formula; space group; functional; V/N [A^3/atom]
La2CuZn4Al3; P-4m2; r2SCAN; 19.6
ZrPdAl2; P4/mmm; r2SCAN; 16.6
BiCmO3; C2/m; r2SCAN; 15.7
Sc2Mn3Si; P63/mmc; r2SCAN; 16.1
YTiGe3; P63/mmc; r2SCAN; 19.3
Li7PuO6; R3; r2SCAN; 10.0
Ta3GeB2; P63/mmc; r2SCAN; 13.8
Y2In3Ge3; Pmmm; r2SCAN; 22.2
Nb2V3W2; C2/m; r2SCAN; 15.4
Cs4AgAu3; Pmm2; r2SCAN; 41.0
Tl3TiF6; Immm; r2SCAN+U; 19.6
Sr2NiZn2As3; P63/mmc; r2SCAN; 22.0